Calculated properties

* paraelectric SbSI (Pnma), substitutional tellurium impurity at the iodine site, 1-in-8 replacement: DFT-LDA total spin moment m_s of the cell 0.993 μB, largest on-site spin moment 0.575 μB
* trigonal ordered GaSe0.75S0.25 (P3m1), substitutional arsenic impurity at the sulfur site, 1-in-4 replacement: PBE+D4 (remark: doubtful: the moment doesn't fit the electron count, so bands are partly filled on this k-mesh) total spin moment m_s of the cell 0.550 μB, largest on-site spin moment 0.111 μB
* trigonal TiSnS4 (P3m1), substitutional tantalum impurity at the titanium site, 1-in-4 replacement: DFT-LDA (remark: doubtful) total spin moment m_s of the cell 0.014 μB, largest on-site spin moment 0.003 μB
* MoCo2 (Fd-3m), Cu substituting for Co, 1 in 16: DFT (PBEsol) (remark: doubtful) total spin moment m_s of the cell 5.287 μB
* orthorhombic Hf2ZrTiO8 (Cmm2), neutral interstitial lithium atom, 24-atom supercell: DFT (PBE) total spin moment m_s of the cell 1 μB, largest on-site spin moment 0.416 μB
* tetragonal ordered AlP0.5Sb0.5 (P-4m2), substitutional germanium impurity at the aluminum site, 1-in-16 replacement: DFT (PBE) (remark: doubtful: the moment doesn't fit the electron count, so bands are partly filled on this k-mesh) total spin moment m_s of the cell 0.856 μB, largest on-site spin moment 0.077 μB
* tetragonal Sr2RuHfO6 (I4/m), substitutional fluorine impurity at the oxygen site (4-fold site), x_F = 8.33%: DFT-LDA total spin moment m_s of the cell 2.95 μB, largest on-site spin moment 1.115 μB
* hexagonal GeHfO4 (P6_3mc), substitutional gallium impurity at the germanium site, 1-in-6 replacement: PW91 total spin moment m_s of the cell 0.996 μB, largest on-site spin moment 0.097 μB
* monoclinic Sc3GaAlN5 (Cm), neutral scandium vacancy (site 3 of 3), 30-atom supercell: r2SCAN meta-GGA (remark: doubtful: the moment doesn't fit the electron count, so bands are partly filled on this k-mesh) total spin moment m_s of the cell 1.583 μB, largest on-site spin moment 0.563 μB
* trigonal TiSiC2 (P3m1), substitutional scandium impurity at the titanium site (site 2 of 3), 1-in-9 replacement: DFT-LDA (remark: doubtful) total spin moment m_s of the cell 0.002 μB, largest on-site spin moment 0.000 μB
* HfTi2GeO8 (P2/m), neutral O vacancy (next to 1 Hf and 2 Ti), 24-atom cell: RPBE total spin moment m_s of the cell 0.000 μB, largest on-site spin moment 0.386 μB
* trigonal ordered Mg0.125Zn0.875O (P3m1), neutral zinc vacancy (site 6 of 7), 48-atom supercell: revPBE (remark: doubtful: the moment doesn't fit the electron count, so bands are partly filled on this k-mesh) total spin moment m_s of the cell 1.802 μB, largest on-site spin moment 0.379 μB
* rhombohedral ordered AlP0.5As0.5 (R3m), neutral aluminum vacancy (next to 1 As and 3 P), 28-atom supercell: DFT-LDA (remark: doubtful: the moment doesn't fit the electron count, so bands are partly filled on this k-mesh) total spin moment m_s of the cell 1.71 μB, largest on-site spin moment 0.120 μB
* layered Li2MnO3, substitutional phosphorus impurity at the oxygen site (site 2 of 2), 1-in-18 replacement: PBEsol+U total spin moment m_s of the cell 1 μB, largest on-site spin moment 2.984 μB
* cubic Ge3N4 (I-43d), substitutional carbon impurity at the nitrogen site, x_C = 12.5%: DFT (PBEsol) (remark: doubtful: the moment doesn't fit the electron count, so bands are partly filled on this k-mesh) total spin moment m_s of the cell 0.663 μB, largest on-site spin moment 0.276 μB
* tetragonal Y2InN3 (I4/mmm), neutral interstitial lithium atom, 30-atom supercell: DFT (PBEsol) (remark: doubtful: the moment doesn't fit the electron count, so bands are partly filled on this k-mesh) total spin moment m_s of the cell 0.592 μB, largest on-site spin moment 0.037 μB
* hexagonal MoN (P6_3/mmc), substitutional manganese impurity at the molybdenum site (site 1 of 2), doped at 1 in 16, biaxially strained by -0.8% in the (0001) plane: HSE06 hybrid DFT total spin moment m_s of the cell 3.925 μB, largest on-site spin moment 3.704 μB
* GeSi2N4 (Pm), C substituting for N (site 5 of 8), 1 in 16: PBE+D3(BJ) total spin moment m_s of the cell 1 μB, largest on-site spin moment 0.233 μB
* hexagonal CsRbNi2Cl6 (P-6m2), neutral chlorine vacancy (site 2 of 2), 30-atom supercell: DFT (PBE) total spin moment m_s of the cell 11 μB, largest on-site spin moment 1.483 μB
* trigonal K2NaCl3 (P-3m1), substitutional lead impurity at the sodium site, 1-in-4 replacement: revPBE total spin moment m_s of the cell 1 μB, largest on-site spin moment 0.626 μB
* rhombohedral NiO (R-3m), substitutional nitrogen impurity at the oxygen site, 1-in-14 replacement: PW91 total spin moment m_s of the cell 0.978 μB, largest on-site spin moment 1.318 μB
* Mg3CdZn2O6 (P3m1), neutral Zn vacancy (site 2 of 2), 36-atom cell: DFT (PBEsol) (remark: doubtful: the moment doesn't fit the electron count, so bands are partly filled on this k-mesh) total spin moment m_s of the cell 1.539 μB, largest on-site spin moment 0.303 μB
* In2GaN3 (P3m1), Cd substituting for In (site 1 of 4), 25% Cd: PBE+D3(BJ) (remark: doubtful) total spin moment m_s of the cell 0.002 μB, largest on-site spin moment 0.001 μB
* trigonal ordered AlSe0.75S0.25 (P3m1), substitutional zinc impurity at the aluminum site (site 4 of 4), 1-in-16 replacement: DFT-LDA (remark: doubtful: the moment doesn't fit the electron count, so bands are partly filled on this k-mesh) total spin moment m_s of the cell 0.881 μB, largest on-site spin moment 0.169 μB